Calculated properties

With DFT-r2SCAN, we obtain for carbon replacing oxygen neighboring germanium replacing silicon in alpha-quartz SiO<sub>2</sub> (lowest-energy structure taken separately for each charge) (remark: not checked against measurements) a relaxation volume (charge state -2, electron reservoir at the VBM) of 10.6 Å^3, a charge-state -2 relaxation volume, Fermi level pinned to the conduction band edge of -19.2 Å^3, a ∂E^f/∂ε<sub>biax</sub>, (001) plane, tensile ε > 0, q = -2, E<sub>F</sub> = VBM of -52 meV/%, a strain derivative of the defect formation energy for uniaxial stress along [100] (tensile strain positive), charge state -2, E<sub>F</sub> at the VBM, minimum over defect orientations of -46 meV/% and a maximum strain derivative of the defect formation energy over orientations, uniaxial tension along [100], charge state -2, Fermi level at the VBM of 16 meV/%.

With DFT-r2SCAN, we obtain for Ca on Y's site next to Hf on Y's site in cubic Y2O3 (Ia-3) (in its lowest form at each charge) (remark: not checked against measurements) a relaxation volume of the defect with charge 0 of -6.3 Å^3, a minimum dE_f/dε over defect orientations for biaxial tensile strain in the (001) plane, charge state 0 of 53 meV/%, a largest (most positive or least negative) strain derivative of the formation energy among defect orientations, (001) biaxial tension, q = 0 of 67 meV/%, a strain derivative of the defect formation energy for uniaxial stress along [110] (tensile strain positive), charge state 0, minimum over defect orientations of 4 meV/% and a highest slope of formation energy vs. tensile strain among defect orientations, uniaxial stress along [110], charge 0 of 41 meV/%.

Calculations on Cd on Ga's site in β-Ga2O3 (C2/m) (in its lowest form at each charge) with DD-r2SCAN (remark: not checked against measurements) yield a relaxation volume (charge state -1, electron reservoir at the VBM) of 11.4 Å^3, a charge-state -1 relaxation volume, Fermi level pinned to the conduction band edge of 4.2 Å^3, a ∂E^f/∂ε<sub>biax</sub>, (001) plane, tensile ε > 0, q = -1, E<sub>F</sub> = VBM of -225 meV/% and a linear coefficient of E<sub>f</sub>(ε) for uniaxial stress in the [100] direction, ε > 0 in tension, charge state -1, ε<sub>F</sub> at the VBM of -46 meV/%.

With DFT-r2SCAN, we obtain for the vanadium interstitial in m-ZrO<sub>2</sub> (most stable configuration on the diffusion path) (remark: a rival form or path lies close; not checked against measurements) a relaxation volume (charge state +2, electron reservoir at the VBM) of 6.6 Å^3 and a charge-state +2 relaxation volume, Fermi level pinned to the conduction band edge of 6.9 Å^3.

Calculations on bismuth on a lattice site neighboring phosphorus on a lattice site in α-Ge (lowest-energy structure taken separately for each charge) with DD-r2SCAN (remark: the pair may not be bound) yield a relaxation volume (charge state +2, electron reservoir at the VBM) of 16.1 Å^3, a charge-state +2 relaxation volume, Fermi level pinned to the conduction band edge of 31.6 Å^3, a ∂E^f/∂ε<sub>biax</sub>, (001) plane, tensile ε > 0, q = +2, E<sub>F</sub> = VBM of -97 meV/% and a linear coefficient of E<sub>f</sub>(ε) for uniaxial stress in the [110] direction, ε > 0 in tension, charge state +2, ε<sub>F</sub> at the VBM of -48 meV/%.

With DFT-r2SCAN, we obtain for phosphorus replacing tellurium neighboring a zinc vacancy in zinc-blende ZnTe (lowest-energy structure taken separately for each charge) (remark: not checked against measurements) a relaxation volume (charge state -1, electron reservoir at the VBM) of -13.3 Å^3, a charge-state -1 relaxation volume, Fermi level pinned to the conduction band edge of -29.5 Å^3, a lowest (most negative or least positive) strain derivative of the formation energy among defect orientations, (001) biaxial tension, charge state -1, Fermi level at the valence band maximum of -1 meV/%, a maximum dE_f/dε over defect orientations for biaxial tensile strain in the (001) plane, q = -1, E<sub>F</sub> at the VBM of 116 meV/%, a strain derivative of the defect formation energy for uniaxial stress along [110] (tensile strain positive), charge state -1, E<sub>F</sub> at the VBM, minimum over defect orientations of -10 meV/% and a maximum strain derivative of the defect formation energy over orientations, uniaxial tension along [110], charge state -1, Fermi level at the VBM of 79 meV/%.

Calculations on the titanium–vacancy pair in cubic Ni (Fm-3m, cubic) (most stable configuration on the diffusion path) with RPBE (remark: this method missed its lab check) yield a defect relaxation volume of -0.6 Å^3.

Calculations on the selenium–vacancy pair in diamond cubic Si (Fd-3m, cubic) (lowest-energy structure taken separately for each charge) with DD-r2SCAN (remark: the spin is unsure) yield a relaxation volume of the defect with charge 0 of -9.5 Å^3, a slope of the defect formation energy versus biaxial strain in the (001) plane (tensile positive) for charge state 0 of 74 meV/%, a strain derivative of the defect formation energy for uniaxial stress along [110] (tensile strain positive), charge state 0, minimum over defect orientations of 2 meV/% and a highest slope of formation energy vs. tensile strain among defect orientations, uniaxial stress along [110], charge 0 of 68 meV/%.